Computed values

compound	symmetry	case	functional	ionisation energy [eV]	experiment
IrPS	P213	(100) surface	DFT-r2SCAN	5.24	-
AgAuS2	C2/m	(100) surface	DFT-r2SCAN	6.02	-
Ga3O3N	R-3m, rhombohedral	(10-10) surface plane	DFT-r2SCAN	7.01	-
Zn5TeSe4	I-4	(210) surface	DFT-r2SCAN	5.82	-
KPb3Te4	Cmmm	(221) surface	r²SCAN+rVV10	4.19	-
Ga24HfGe5O48	P2/m	(101) surface	DFT-r2SCAN	8.10	-
Sc2Si2O7	P-1, triclinic	(10-2) surface plane	DFT-r2SCAN	7.22	-
Rb3PS4	Pnma, orthorhombic	(010) surface plane	r²SCAN+rVV10	3.80	-
ScCoCa3O6	R-3c, rhombohedral	(11-20) surface plane, nonmagnetic calculation	DFT-r2SCAN	3.40	-
cinnabar-type HgSe	-	(10-10) surface plane	r²SCAN+rVV10	5.68	HgSe (F-43m): ionisation energy = 5.8 eV (photoelectric threshold)
ZnNa2GeO4	Pc, monoclinic	(010) surface plane	DFT-r2SCAN	5.66	-
Cs3Bi2I6Br3	P-3m1	(0001) surface	r²SCAN+rVV10	6.21	-
ZrP2O7	Pa-3	(100) surface	DFT-r2SCAN	8.62	-
ZnBeTe2	I-42d	(110) surface	r²SCAN+rVV10	5.47	-
Al2BeSiN4	I-42m, tetragonal	(102) surface plane	DFT-r2SCAN	5.33	-
Y8BiSc7O24	P-1	(02-3) surface	DFT-r2SCAN	5.52	-